Computed values

compound  symmetry  case  functional  remark  relative energy ΔE with respect to the most favorable terrace site [eV]
metallic rhodium  Fm-3m  atomic F_ads on the (111) face, unreconstructed vicinal (332), close-packed B-type steps (triangular microfacet), terrace width 12.3 Å, one F per 8.0 Å of step length, F at a step site bound to 2 step-edge Rh  r²SCAN+rVV10 on rescaled PBEsol geometries  not checked against measurements; run without spin, though the metal is nearly magnetic  -0.31
Mo  Im-3m  adsorbed atomic S on the (110) surface, unreconstructed, with the step along [1-11], on the vicinal (5 4 -1) surface with terraces 11.5 Å wide, one S per 8.1 Å of step, with S at the step, bonded to 1 Mo of the terrace, 1 Mo of the step's edge and 2 Mo of the step's foot  RPBE on rescaled PBEsol geometries  not checked against measurements  0.21
titanium mononitride  Fm-3m  atomic N_ads on the (100) face, unreconstructed vicinal (501) surface, steps along [010], 10.5 Å terraces, one N per 8.4 Å of step, N at the step bonded to 1 step-foot Ti and 1 step-edge Ti  r²SCAN+rVV10 on rescaled PBEsol geometries  not checked against measurements  -2.20
copper  Fm-3m  atomic Br_ads on the (100) face, unreconstructed vicinal (9 -1 1) surface, steps along [011], terrace width 11.4 Å, one Br per 7.6 Å of step length, Br at a step site, bound to 2 step-edge Cu  r²SCAN+rVV10 on rescaled PBEsol geometries  not checked against measurements  -0.03